Crystal; System; Method; Remark; (+1/-1) charge transition level above the VBM of GaAs [eV]
As vacancy near the pseudomorphic Al0.25Ga0.75As/GaAs(001) interface; 9.2 Å into the GaAs from interface 1, at a site bonded to 4 Ga; DFT (r2SCAN); "one site in one model; the same calculation in HSE06 missed its lab check"; 0.45